When In2AlN3 in P3m1 is calculated with DFT-LDA, the directional harmonic mean hole mass ⟨1/mh*⟩⁻¹ is 0.240 mₑ.

We ran SevenNet-l3i5 (machine-learned potential) on orthorhombic Ti2FeIr2PdZnGa in I212121, #24 (uniaxial strain ε = -2.4% along [100]) (remark: doubtful: it relaxed to a cell whose proportions differ from the given one's by over 8%) and found that its atomic volume is 14.2 Å^3/atom.

When tetragonal double perovskite Sr2ZnWO6 is calculated with r²SCAN, the calculated minimum direct energy gap is 3.624 eV.

We ran mBJ on beta-HgS and found that its median photon energy of the optical transitions is 4.400 eV.

When cubic GeHfO3 in Pm-3m, #221 (at p = 3 GPa) is calculated with TASK (remark: doubtful), the directional harmonic mean hole mass ⟨1/mh*⟩⁻¹ is 1.567 mₑ.

When orthorhombic Hf2Te in Cmcm, #63 is calculated with BEEF-vdW (remark: doubtful: it includes the strain energy of another functional's geometry), the E_form is -0.24 eV per atom.

We ran PBE+U on rhombohedral Gd2Cr15Fe2 in R-3m, #166 and found that its E_form is 0.28 eV per atom.

When trigonal ZrAs2O6F2 in P-3m1, #164 (uniaxial strain ε = +2.4% along [0001]) is calculated with r²SCAN+D3(BJ) (remark: doubtful: it relaxed to a cell whose proportions differ from the given one's by over 8%), the calculated band gap Eg is 4.47 eV.

When FeCo3 in P63/mmc is calculated with GGA-PBEsol, the elastic stiffness c13 is 126.0 GPa, the elastic stiffness c33 is 396.9 GPa, the elastic stiffness c44 is 71.88 GPa, the largest atomic spin magnetic moment is 2.480 μ_B, the Poisson's ratio (Hill) is 0.344 and the isotropic aggregate VP is 6.022 km/s.

We ran SOGGA11 on tetragonal ordered SnS0.2Se0.6Te0.2 in I4mm, #107 (ε = +2% along [001], all other strain components zero) and found that its strain energy Es is 4.859 meV per atom and its longitudinal stress in uniaxial tension (+) or compression (−) is 3.085 GPa.

When tetragonal Ni5PbGe in P4/mmm, #123 (keeping the Pt5PbGe lattice) is calculated with DFT-LDA, the density of states N(E) averaged over approximately EF ± 0.2 eV is 0.425 states/eV per atom.

We ran r²SCAN on zincblende MgTe (ε = -4.5% along [111], all other strain components zero) and found that its mean NN distance is 2.743 Å, its minimum first-shell distance around Te is 2.743 Å and its largest Te–ligand distance in the first coordination shell is 2.762 Å.